DFT results

Al4Ta3NbO16 (C2) by LDA (remark: doubtful: it includes the strain energy of another functional's geometry) -> formation energy from the elements -3.32 eV/atom
Fe3Ni7 (C2/m) by MACE-MPA-0 (machine-learned potential) -> formation energy from the elements -0.07 eV/atom
RhAgPtAl5 (P3m1) by LDA (remark: doubtful: it includes the strain energy of another functional's geometry) -> formation energy from the elements -0.54 eV/atom
AsAuF6 (Fm-3m) by GGA-PBEsol -> formation energy from the elements -1.57 eV/atom
ZrSeHBr (R3m) by RPA@r2SCAN -> formation energy from the elements -1.31 eV/atom
NbMo2Se4Te2 (P-6m2) by HSE06+D3(BJ) (remark: doubtful: it includes the strain energy of another functional's geometry) -> formation energy from the elements -0.60 eV/atom
CdB2Te4 (I422) by GGA-PBEsol -> formation energy from the elements 0.25 eV/atom
BaPdSb2 (Cmcm) by r²SCAN -> formation energy from the elements -0.91 eV/atom
CaPtAl2 (Cmcm) by HSE06 -> formation energy from the elements -0.94 eV/atom
PtAuF4 (C2/m) by LDA -> formation energy from the elements -0.95 eV/atom
NbMoF6 (P4/mmm) by MS-B86bl (remark: doubtful: it includes the strain energy of another functional's geometry) -> formation energy from the elements -2.32 eV/atom
NiFe (P42/mmc), started as P42/mmc by LDA (remark: doubtful: it includes the strain energy of another functional's geometry) -> formation energy from the elements 0.03 eV/atom
AlSbSe2Te (P3m1) by rev-vdW-DF2 -> formation energy from the elements -0.46 eV/atom
Sr3Sn2GeF18 (R32) by vdW-DF2 (remark: doubtful: it includes the strain energy of another functional's geometry) -> formation energy from the elements -3.20 eV/atom
Hf4TiPt3 (Cmmm) by GAM -> formation energy from the elements -0.54 eV/atom
TaMn2Ga (Fm-3m) by AM05 -> formation energy from the elements -0.25 eV/atom
rocksalt PuSb by LDA -> formation energy from the elements -0.60 eV/atom [measured: formation enthalpy -150 kJ/mol (298 K)]
C28H14S2 (P-1) by rVV10 (remark: doubtful: the cell isn't fully relaxed) -> formation energy from the elements -0.05 eV/atom
BaSrCdLaTe4 (P2/m) by HSE06 -> formation energy from the elements -1.49 eV/atom
NbTaSi3C5 (P3m1) by GGA-PBEsol -> formation energy from the elements -0.03 eV/atom
Be2HgZnSeTe3 (Pmm2) by HSE06 -> formation energy from the elements -0.48 eV/atom
Rh8Ag (I4/mmm) by GGA-PBEsol -> formation energy from the elements 0.28 eV/atom
TiMnIrRu (P42/mmc) by MS1 -> formation energy from the elements -0.63 eV/atom
Sc2FeIn (P4/mmm) by PET-OMat-S (machine-learned potential) -> formation energy from the elements -0.31 eV/atom